Calculations on Ac1 O3 V1 (I4/mcm) with HSE06 yield a formation enthalpy of -3.24 eV/atom.
With r2SCAN+rVV10, we obtain for the (100) face of Be4 Se5 Zn1 (P21) a surface energy of 0.63 J m⁻².
Calculations on Cd2 Se1 Te1 (P-4m2) with r2SCAN+rVV10 yield an average volume per atom of 31.4 Å^3/atom.
Calculations on Na2Ba4O5 (P-3m1) with r2SCAN+rVV10 yield a shear modulus of 37 GPa and a Young's modulus of 96 GPa.
Calculations on B3 La2 Na3 O9 (Amm2) with r2SCAN yield an average volume per atom of 12.5 Å^3/atom.
Calculations on Al7 As4 P1 S3 (Pmc21) with r2SCAN+rVV10 yield a calculated band gap Eg of 2.54 eV.
Calculations on Na3 O24 Re2 Sr2 W4 Y1 (I-4) with HSE06 yield an average volume per atom of 13.9 Å^3/atom.
Calculations on phosphorus incorporated on the sulfur sublattice in Be2 Cd1 Mg1 S4 (I-4) with r2SCAN, against HSE06's band edges yield a donor level below the CBM of 2.99 eV, an EA − EV of 1.61 eV, a deepest defect level measured from the nearest band edge of 1.61 eV, an acceptor-related photoluminescence band maximum ħω_max of 2.10 eV and a classical capture barrier height in the configuration coordinate diagram of 2.33 eV.
With r2SCAN, we obtain for the (331) face of spinel cadmium aluminate (remark: may be polar) a surface energy of 1.62 J m⁻².
With r2SCAN, we obtain for Au2 In1 (I4/mmm) a mass density of 14.50 g/cm3, a signed distance to the hull of all other phases (positive above) of 11 meV atom⁻¹, a cohesive energy of 3.26 eV/atom and an electronic density of states at the Fermi level N(EF) of 0.30 per eV per atom.
With r2SCAN+rVV10, we obtain for CsRb2Ga6Ge7As4 (F-43m) an average volume per atom of 24.0 Å^3/atom.
With r2SCAN, we obtain for the (001) face of Rb2 Se3 V1 (C2/m) a surface energy of 0.19 J m⁻².
Calculations on Mg2Zr3Zn2 (I4/mmm) with r2SCAN yield a bulk modulus K of 78 GPa.
With r2SCAN, we obtain for Hg3 Li2 Mg3 S9 Si1 (Cm) a bulk modulus K of 48 GPa.
With r2SCAN, we obtain for C2 Co1 U1 (P4/nmm) a mass density of 12.07 g/cm3, a signed distance to the hull of all other phases (positive above) of 29 meV atom⁻¹, a cohesive energy of 6.52 eV/atom and an electronic density of states at the Fermi level N(EF) of 0.58 per eV per atom.
Calculations on Ba5 Ge2 N6 (C2/m) with r2SCAN+rVV10 yield a calculated band gap Eg of 1.47 eV.
Calculations on Al1 Na1 S2 (R-3m) with r2SCAN+rVV10 yield a formation enthalpy of -1.40 eV/atom.
With r2SCAN, we obtain for H4 Li1 Pd3 (Pm-3m) a shear modulus of 47 GPa and a Young's modulus of 127 GPa.
Calculations on Hf1 Lu1 O6 Ta1 (P212121) with HSE06 yield a static k value of 24.6.
With r2SCAN+rVV10, we obtain for MgSe (Pnma) (no spin) a formation enthalpy of -1.39 eV/atom. When MgSe (phase not stated) is measured, the formation enthalpy is -272.9 kJ/mol.
With r2SCAN+U, we obtain for Be1 O4 V2 (P21/c) a formation enthalpy of -2.66 eV/atom.
With r2SCAN, we obtain for Ba3Sc2W2O12 (Pn-3m) a net spin moment of 0.00 μB per atom.
With r2SCAN, we obtain for Hf5 Sn3 (P63/mcm) a bulk modulus K of 121 GPa.
With r2SCAN, we obtain for Sc4InN5 (I4/m) an average volume per atom of 11.6 Å^3/atom.
With r2SCAN, we obtain for KLu2Sc3Ir4Au2 (P4/mmm) an average volume per atom of 19.2 Å^3/atom.
With r2SCAN+rVV10, we obtain for the (010) face of Al2 Ge2 Sr1 Te3 Y2 (Cm) a surface energy of 0.83 J m⁻².
Calculations on B1 La1 Ni1 (P4/nmm) with r2SCAN (remark: the magnetic order is undecided) yield a net spin moment of 0.00 μB per atom.
Calculations on La1 Mo1 O6 Sb1 (P-1) with r2SCAN yield a net spin moment of 0.00 μB per atom.
Calculations on Cr1 Mo1 O4 (I41md) (u: Mo 3.7) with r2SCAN+U with 3.7 eV on Mo yield an overpotential for the oxygen evolution reaction (OER) of 0.37 V, a ΔG(OH* → O*) of 1.38 eV and a ΔG_OH* of 0.91 eV.
With r2SCAN+rVV10, we obtain for the (100) face of Au2 Ca1 O2 (I41/amd) an ionization energy of 4.65 eV.
Calculations on Ir2Cu2Zn3 (Ibam) with r2SCAN yield a net spin moment of 0.00 μB per atom.
Calculations on nitronium nitrate (nitric anhydride) with r2SCAN+rVV10 yield a mass density of 2.27 g/cm3, a signed distance to the hull of all other phases (positive above) of 32 meV atom⁻¹ and a cohesive energy of 3.58 eV/atom. In the lab, it shows a density of 2000 kg/m³, or 2 g/cm³ (solid, 298 K).